DFT results

| crystal | symmetry | method | result |
|---|---|---|---|
| rhombohedral Sr3NiPtO6 | No. 167 | DFT-HSE06 | calculated smallest direct gap 4.32 eV; calculated band gap in the presence of spin-orbit coupling 4.07 eV |
| tetragonal Cs2SeBr2F4 | No. 139 | r2SCAN+rVV10 | electric field gradient (EFG) Vzz at cesium nuclei 7.61 ×10²¹ V/m²; (Vxx − Vyy)/Vzz at the Cs site 0.00; magnitude of the Cs quadrupole coupling constant 0.631 MHz; highest zero-field quadrupole resonance frequency of the Cs nuclei 0.135 MHz; electric field gradient (EFG) Vzz at selenium nuclei -24.9 ×10²¹ V/m²; (Vxx − Vyy)/Vzz at the Se site 0.00 |
| cubic YMnFe4 | No. 216 | DFT-r2SCAN | ε1 at 633 nm -4.0; imaginary part of the dielectric constant at a wavelength of 633 nm 24 |
| tetragonal CaMnCoC2 | No. 119 | DFT-r2SCAN | Ca 3d projected DOS at the Fermi level (states/eV per Ca atom) 0.26; Mn 3d projected DOS at the Fermi level (states/eV per Mn atom) 0.93; Co 3d projected DOS at the Fermi level (states/eV per Co atom) 0.76; C 2p projected DOS at the Fermi level (states/eV per C atom) 0.23 |
| hexagonal SrCa4InAl5 | No. 187 | DFT-r2SCAN | ε1 at 633 nm -1.1; imaginary part of the dielectric constant at a wavelength of 633 nm 18 |
| Ag2AuIrCl8 | P-1 | r2SCAN+rVV10 | net magnetization 0.00 μB/atom |
| tetragonal Ti5Rh4Ga | No. 123 | DFT-r2SCAN | ε″ (interband, 3 eV) 17; ε″ (interband, 5 eV) 11 |
| monoclinic vanadyl molybdate | No. 8 | r2SCAN+U+rVV10 | b-axis electron effective mass 4.3 mₑ; electron mass 31° off the c-axis 7.4 mₑ; electron m* at 13° relative to [10−1] 12 mₑ |
| tetragonal BaNi2AsP | No. 107 | DFT-r2SCAN | bulk elastic modulus 76 GPa |
| hexagonal Ni3AlB | No. 194 | DFT-r2SCAN | λ_dip (reflectance) 560 nm; reflectance at the dip 33 % |
| Mg3MnNi2 | Fd-3m | DFT-r2SCAN | electric field gradient (EFG) Vzz at magnesium nuclei -1.37 ×10²¹ V/m²; (Vxx − Vyy)/Vzz at the Mg site 0.99; magnitude of the Mg quadrupole coupling constant 6.58 MHz; highest zero-field quadrupole resonance frequency of the Mg nuclei 1.74 MHz; electric field gradient (EFG) Vzz at manganese nuclei -4.08 ×10²¹ V/m²; (Vxx − Vyy)/Vzz at the Mn site 0.00 |
| monoclinic C6H7Cl2N | No. 14 | r2SCAN+rVV10 | electric field gradient (EFG) Vzz at nitrogen nuclei 2.22 ×10²¹ V/m²; (Vxx − Vyy)/Vzz at the N site 0.80; magnitude of the N quadrupole coupling constant 1.10 MHz; highest zero-field quadrupole resonance frequency of the N nuclei 1.05 MHz |